DFT results

formula & symmetry & method & remark & result \\
\hline
ScMo2Al4 & I4/mmm & DFT-r2SCAN & metallic, and in good metals electrons carry most of the heat & electronic thermal conductivity κ$_e$ at 300 K estimated using the Wiedemann-Franz law 37 W/(m K); K/μ 1.54; speed of longitudinal sound waves 7.41 km s⁻¹; transverse sound velocity 4.37 km s⁻¹; Debye sound velocity v$_D$ 4.85 km s⁻¹; Debye temperature 567 K; theoretical minimum κ$_L$ 1.4 W/(m K) \\
GaGeRu$_2$ & No. 123 & DFT-r2SCAN & metallic, and in good metals electrons carry most of the heat & carrier thermal conductivity LσT at 300 K calculated with PBEsol 59 W/(m K); K/μ 2.61; speed of longitudinal sound waves 5.73 km s⁻¹; transverse sound velocity 2.88 km s⁻¹; Debye sound velocity v$_D$ 3.23 km s⁻¹; Debye temperature 404 K; theoretical minimum κ$_L$ 1.1 W/(m K) \\
Ir$_2$SiZr & No. 63 & DFT-r2SCAN & metallic, and in good metals electrons carry most of the heat & electronic thermal conductivity κ$_e$ at 300 K estimated using the Wiedemann-Franz law 14 W/(m K); K/μ 2.42; speed of longitudinal sound waves 5.33 km s⁻¹; transverse sound velocity 2.75 km s⁻¹; Debye sound velocity v$_D$ 3.08 km s⁻¹; Debye temperature 368 K; theoretical minimum κ$_L$ 0.97 W/(m K) \\
GeMg$_2$Ru & No. 194 & DFT-r2SCAN & metallic, and in good metals electrons carry most of the heat & carrier thermal conductivity LσT at 300 K calculated with PBEsol 24 W/(m K); K/μ 1.93; speed of longitudinal sound waves 5.57 km s⁻¹; transverse sound velocity 3.08 km s⁻¹; Debye sound velocity v$_D$ 3.43 km s⁻¹; Debye temperature 394 K; theoretical minimum κ$_L$ 0.97 W/(m K) \\